DFT results

| crystal | space group | system | theory | result |
|---|---|---|---|---|
| In5GaN6 | P31m | Hg substituting for In (site 2 of 2), 1 in 15 | DFT (r2SCAN) | lattice constant a 6.049 Å; lattice constant c 5.639 Å; ⟨d<sub>NN</sub>⟩ (dopant site, 4-fold coordination) 2.311 Å; volumetric strain based on volume per atom 0.599 % |
| HfTi<sub>2</sub>ZrS<sub>8</sub> | P2/m, monoclinic | - | PBE+D3(BJ) | lattice constant a 6.055 Å; lattice parameter b 3.499 Å; lattice constant c 11.27 Å |
| MgCd<sub>2</sub>Te<sub>3</sub> | Imm2, orthorhombic | substitutional Ga impurity at the Mg site (Ga<sub>Mg</sub>), 1 in 5 | DFT-PBEsol | lattice constant a 4.574 Å; lattice parameter b 13.81 Å; lattice constant c 6.459 Å; ⟨d<sub>NN</sub>⟩ (dopant site, 4-fold coordination) 2.755 Å; volumetric strain based on volume per atom 0.197 % |
| InGa<sub>3</sub>TeSe<sub>3</sub> | P3m1, trigonal | under -0.75% of biaxial strain in the (0001) plane (on the ordered crystal's own axes) | PBE+D3(BJ) | lattice constant a 3.883 Å; lattice constant c 16.51 Å |